Computed values

compound	system	theory	remark	smallest bond length d(N–Ga) [Å]	N-Ga bond length (max) [Å]	substrate–adsorbate bond distance d(N–Si) [Å]
bare GaN(10-10)	surface N atom (bonded to 3 Ga, and to Si of the adsorbate; 0.1 Å above the adsorbate-free surface's top heavy atom) beside reacted SiH3(NiPr2) (split into C6H16NSi (on Ga and N) and H (on Ga)), coverage 1.01 per nm²	r²SCAN+rVV10	other products may be lower	1.96	2.05	1.73